Ir on Ge's site in Ge4SeS3 [P-1] (an ordered alloy, on the 2i site with 2 S + 1 Se neighbours at a mean 2.48 Å) was studied in DD-RSH-CAM, where its nearest-neighbour Ir–S distance, charge state +1 equals 2.36 angstrom, its Δr(Ir) from the lattice site, q = +1 equals 0.90 angstrom, its nearest-neighbour Ir–S distance, charge state 0 equals 2.35 angstrom, its Δr(Ir) from the lattice site, q = 0 equals 0.89 angstrom, its nearest-neighbour Ir–S distance, charge state -1 equals 2.34 angstrom and its Δr(Ir) from the lattice site, q = -1 equals 0.92 angstrom.
Si-doped Σ5 (310)[001] symmetric tilt grain boundary of bcc Ta (solute concentration at the boundary of 1 atom/1.04 nm²) was studied in RPBE (remark: the same calculation in r2SCAN missed its lab check), where its E_seg,min (from a bulk Ta substitutional site, negative if bound) equals -1.17 eV.
A loss peak (mostly the bend of CH bonded to two C and Hf) in the infrared difference spectrum (after less before, reacting groups only, field normal to the surface, 20 cm-1 line width) of the step O-Hf(C5H5)(NMe2)(OH)* + H2O → O-Hf(C5H5)(OH)2* + HNMe2 (earlier: HfCp(NMe2)3 binds at O-H and loses NMe2 as HNMe2, then H2O replaces the grafted group's NMe2 with OH, releasing HNMe2) on (101) surface of α-cristobalite SiO2 with 4.9 Q³ silanols/nm² (supercell cross-section 1.6 nm²) was studied in r2SCAN+rVV10 (remark: not checked against measurements; the product may have lower forms), where its infrared (IR) absorption intensity lost per simulation cell, as for one line of the same height equals 4.2 km/mol.
Within r2SCAN on HSE06 geometries, O on N's site next to Sc on Al's site in wurtzite AlN [P63mc] (charge 0, spin 1/2, about C1 symmetry) is found to have a summed spin population Σρ(Al) of 0.34 electrons, a summed spin population Σρ(N) of 0.23 electrons, a summed spin population Σρ(O) of 0.07 electrons and a summed spin population Σρ(Sc) of 0.37 electrons.
a shorted capacitor of wurtzite Al0.67Sc0.33N (0001) between Ru(0001) electrodes (8 cation planes thick, ordered alloy with zigzag chains of the rarer cation, hcp Ru strained to fit the film, abrupt single-domain model, with 2/3 N added for each outermost cation at its top interface, polarized toward the top interface, planes counted from the interface that the polarization points away from) was studied in r2SCAN+rVV10 (remark: not checked against measurements), where its out-of-plane polar shift between the cation and anion sublattices at cation layer 1 equals 0.51 angstrom, its out-of-plane polar shift between the cation and anion sublattices at cation layer 2 equals 0.52 angstrom, its out-of-plane polar shift between the cation and anion sublattices at cation layer 3 equals 0.52 angstrom, its out-of-plane polar shift between the cation and anion sublattices at cation layer 4 equals 0.53 angstrom, its out-of-plane polar shift between the cation and anion sublattices at cation layer 5 equals 0.53 angstrom and its out-of-plane polar shift between the cation and anion sublattices at cation layer 6 equals 0.51 angstrom.
Within r2SCAN on HSE06 geometries, the B_Si–Ti_Si complex in beta-Si3N4 (charge 0, spin 1/2, about Cs symmetry, nucleus: Ti with 4 N at 1.86 to 1.96 Å, part of the defect, 1.96 Å from the atom with the most spin) is found to have an atomic spin population (Voronoi partitioning) of -0.016 electrons.
An N atom (bonded to 3 Si at 1.75 to 1.88 Å; 2.9 Å from the defect's centre; 2.0 Å into the amorphous Si4O5N2 from the interface) at an N vacancy (charge 0; spin moment 1 μB; 1.6 Å into the amorphous Si4O5N2 from the interface) in a stack of Si4O5N2/Si(001) stack was studied in HSE06 ΔSCF (remark: atoms' shifts narrowly missed their lab check; one small model of the interface; the mean of any spin-split line; the carrier is trapped on other atoms nearby), where its N 1s binding energy shift relative to the average inside the defect-free amorphous Si4O5N2 equals 0.09 eV.
Within r2SCAN+rVV10, an unsupported 6-cation-layer Hf0.5Zr0.5O2 (001) slab cleaved from the monoclinic P21/c phase (Hf and Zr in alternate planes, 2×1 cell, bare, doped with 2 In for Hf and 1 O vacancy per 53 Å² cell, dopants in the middle layers) (remark: not checked against measurements) is found to have a mean change on doping in the bond vectors of cation layer 1, counted from the face with the higher vacuum level before doping of 0.25 angstrom, a mean change on doping in the bond vectors of cation layer 2, counted from the face with the higher vacuum level before doping of 0.32 angstrom, a mean change on doping in the bond vectors of cation layer 3, counted from the face with the higher vacuum level before doping of 0.41 angstrom, a mean change on doping in the bond vectors of cation layer 4, counted from the face with the higher vacuum level before doping of 0.24 angstrom, a mean change on doping in the bond vectors of cation layer 5, counted from the face with the higher vacuum level before doping of 0.08 angstrom and a mean change on doping in the bond vectors of cation layer 6, counted from the face with the higher vacuum level before doping of 0.04 angstrom.
An O atom (bonded to 2 In and 1 Zn; to 2 In and 2 Zn without the defect; 3.93 Å from the defect) at an O vacancy holding one H (charge -1; as H on metal; the missing O was bonded to 1 In, 1 Ga and 2 Zn; nearest metals Zn at 1.6 Å, Zn at 1.8 Å, Ga at 2.2 Å, In at 2.3 Å and Zn at 2.6 Å) in amorphous In-Ga-Zn oxide (In:Ga:Zn = 1:3:6) was studied in r²SCAN (remark: not checked against measurements; a learned potential made the glass; it may ionize in a larger cell; metals trap two of the electrons, and in HSE06 such forms are almost never as stable as charge +1; without the cell's charged background, about 0.2 eV higher per unit of positive charge; with the core hole its sign may differ), where its initial-state O 1s core-level shift (CLS) from the mean O binding energy in the defect-free film equals -0.53 eV and its initial-state ΔBE(O 1s) vs. the same atom without the defect equals -0.17 eV.
the gas-phase ligand exchange HfH3(CH3O) + BH3 → HfH4 + BH2OCH3 was studied in ωB97X-D3(BJ), where its Hf–O interatomic distance for the bond that reacts in the first reactant equals 1.88 angstrom, its first-reactant Mayer bond order for the Hf–O bond that undergoes reaction equals 1.14, its Hf partial charge in the first reactant (Hirshfeld scheme) equals 0.73 e, its r(B-H) for the reacting bond of reactant 2 equals 1.20 angstrom, its Mayer bond order (MBO) of the reactive B–H bond in the second reactant equals 0.98 and its Hirshfeld charge of the boron atom in the second reactant equals 0.18 e.
Within HSE, a Sb_Ga center in beta-Ga2O3 (charge +1, spin 1/2, on the Ga site with 6 O at a mean 2.00 Å, about Cs symmetry, nucleus: Ga with 4 O at 1.82 to 1.89 Å, 3.51 Å from the atom with the most spin, mean of 3 alike) (remark: this charge is never the stable one; the isotropic part lacks core polarization) is found to have a ⁶⁹Ga isotropic hyperfine coupling of 26.5 MHz and a dipolar hyperfine coupling T(⁶⁹Ga) (A∥ = A_iso + 2T) of 1.31 MHz.
the surface step SiH3CH3* → CH3* + SiH3* on Si-terminated tetragonal WSi2(112) with a preadsorbed O coverage of 12.9 nm⁻² (cell cross-section 1.24 nm^2) was studied in optB88-vdW//rev-vdW-DF2 (remark: not checked against measurements; the surface itself rearranges; may include a further rebuilding of the surface), where its energy change of the surface reaction, each species adsorbed on its own equals -0.11 eV.